Crystal & Symmetry & Case & Theory & Remark & Result \\
\hline
bare Cu(111) & - & surface Cu atom (bonded to 9 Cu, and to C and Cr of the adsorbate; level with the adsorbate-free surface's top heavy atom; one of 2 alike) beside reacted Cr(CO)6 (split into C5CrO5 (on Cu) and CO (on Cu)), coverage 1.14 per nm² & PBEsol ΔSCF on r2SCAN+rVV10 geometries & its lab check passed, but had no case like this; other products may be lower & core-level Cu 2p3/2 binding energy (from the Fermi level, calibrated to one measured line) 932.77 eV; core-level Cu 2p3/2 binding-energy shift (relative to the substrate's own line) -0.04 eV \\
Si-O bond breaking by F⁻ in the water-solvated Si(OSiH$_3$)$_2$(CH$_3$)-OSiH$_3$ cluster model of a low-dielectric-constant organosilicate & - & 3 additional explicit H₂O, etchant at 1 mol L⁻¹, associative reaction path & B3LYP-D4/C-PCM & this method missed its lab check & Gibbs energy rise at 25 °C (between the two points that set ωB97M-V's barrier) 96.5 kJ/mol \\
gas-phase dissociation dmbd⁺ → CH3CCH2⁺ + CH3CCH2 & - & parent molecule: 2,3-dimethyl-1,3-butadiene & ωB97M-V//ωB97X-D3(BJ) & not checked against measurements & dissociation energy at 0 K 3.58 eV \\
SiH$_4$ adsorbed on OH-terminated amorphous Ta$_2$O$_5$ (4.7 OH nm⁻²) & - & 0.79 intact molecules per nm² & r2SCAN+rVV10 & one small patch, and a learned potential made the glass; the surface is metastable, as it has a lower form & deformation energy of the surface 0.02 eV; deformation energy of the adsorbate 0.01 eV; interaction energy of the deformed adsorbate and surface -0.41 eV; nonlocal dispersion term of the adsorption energy -0.22 eV; zero-point energy change on adsorption 0.05 eV; highest harmonic wavenumber of the adsorbate 2266 cm-1 \\
α-arsenic triselenide & - & W in an interstitial position & DD-RSH-CAM & - & distance from the W atom to its nearest neighbour, Se (charge +3) 2.58 Å; distance from the W atom to its nearest neighbour, Se (charge +2) 2.55 Å; distance from the W atom to its nearest neighbour, Se (charge +1) 2.33 Å; distance from the W atom to its nearest neighbour, Se (charge 0) 2.32 Å; distance from the W atom to its nearest neighbour, Se (charge -2) 2.25 Å \\
the aqueous cleavage of the Si-O bond of Si(OSiH3)3-OH (a cluster model of SiO2) by F⁻ with NH4⁺ & - & 3 further explicit waters, etchant at 1 mol/L, its parts already together, associative path & ωB97M-V/C-PCM//B3LYP-D4 & this method missed its lab check & Gibbs energy of the reactant complex relative to the separated reactants (25 °C) 13.6 kJ/mol; Gibbs energy of the first transition state relative to the separated reactants (Si-F forms, 25 °C) 40.7 kJ/mol; Gibbs energy of the first intermediate relative to the separated reactants (adduct, 25 °C) 22.4 kJ/mol; Gibbs energy of the second intermediate relative to the separated reactants (adduct, 25 °C) 49.0 kJ/mol; Gibbs energy of the third transition state relative to the separated reactants (Si-O breaks, 25 °C) 62.1 kJ/mol; Gibbs energy of the product complex relative to the separated reactants (25 °C) 23.4 kJ/mol \\
zb-Zn$_{0.67}$Mg$_{0.33}$O supercell with Na substituted at 4.17% of the cation positions and 2.08% of the O positions emptied to compensate & - & relaxed lattice parameters and positions (zero stress), one Zn$_{30}$Mg$_{16}$Na$_2$O$_{47}$ SQS, no configurational averaging & r2SCAN+rVV10 & - & volume per cation site 23.77 Å³ \\
amorphous Ga2O3 & - & O atom (bonded to 3 Ga; 3.74 Å from the defect) at an O vacancy holding two H (charge +2; as one H on metal and a hydroxyl; the missing O was bonded to 3 Ga; nearest metals Ga at 1.8 Å, Ga at 1.9 Å, Ga at 2.4 Å, Ga at 3.1 Å and Ga at 3.5 Å) & DFT-r2SCAN & not checked against measurements; a learned potential made the glass; without the cell's charged background, about 0.2 eV higher per unit of positive charge; with the core hole its sign may differ & initial-state O 1s binding-energy shift (relative to its element's mean in the defect-free film) 0.44 eV; initial-state O 1s binding-energy shift (relative to the same atom without the defect) -0.08 eV \\
amorphous phase of InGaZnO$_4$ (270 K/ps quench) & - & O atom (bonded to 1 Ga and 2 Zn at 1.83 to 1.92 Å), no defects, quench #1 & DFT-r2SCAN & such values missed their lab check; a learned potential made the glass & quadrupole coupling C_Q of ¹⁷O 4.83 MHz; field-gradient asymmetry η 0.64 \\
α-cristobalite SiO$_2$(101) surface with 4.9 single silanol groups per nm² & - & band of the bend of OH bonded to Si (the highest in wavenumber of 3 such; one mode per cell) at the reacting site after the step Mo(CO)6 → Mo(CO)5* + CO, lateral cell size 1.6 nm² & rev-vdW-DF2 & not checked against measurements; the product may have lower forms & infrared intensity (per cell, field normal to the surface) 22 km/mol \\
HfZrO4 & Pc & C on O's site next to C on O's site, polar orthorhombic phase, Hf and Zr in alternate (001) planes, charge -2, at a 4-fold site of O and a 3-fold site of O, C1 symmetry, local vibrational mode: the highest of 2, mainly a stretch of C-C & DFT-r2SCAN & - & share of the mode's kinetic energy (on the other of the defect's two C) 0.52; share of the mode's kinetic energy (on one of the defect's two C) 0.47 \\
amorphous TiO$_2$ with 4.1 OH/nm² & - & reaction O-H* + MoO2(acac)2 → O-MoO(OH)(acac)2* (MoO2(acac)2 = bis(acetylacetonato)dioxomolybdenum), lateral cell area 1.46 nm², under 10 Pa of gas & transition-state theory on ωB97M-V//r2SCAN+rVV10 & r2SCAN+rVV10 missed its lab check on sticking probabilities; a higher saddle may lie on the way; a lower path may exist; a lower, reacted state exists; one patch of a glass that a learned potential made; with estimated vibrations & log10 of the rate constant of the reaction from the adsorbed state in s⁻¹ (250 °C) -1.1 \\